DFT results

| compound | system | method | remark | defect-induced shift of the same atom's O K-edge onset [eV] | O K-edge absorption centroid shift relative to the same atom without the defect [eV] |
|---|---|---|---|---|---|
| low-density amorphous InGaZnO₄ (4.75 g/cm³) | O atom (of a hydroxyl; neighbours Ga at 1.93 Å (which has 4 O), Zn at 2.18 Å (4 O); H at 0.975 Å; 0.98 Å from the defect) at interstitial H (charge +1; as a hydroxyl; nearest metals Ga at 2.4 Å, Zn at 2.5 Å, Zn at 2.7 Å, Zn at 2.7 Å and Zn at 3.2 Å) | r²SCAN with a full core hole | such values missed their lab check; a learned potential made the glass | 1.46 | 0.69 |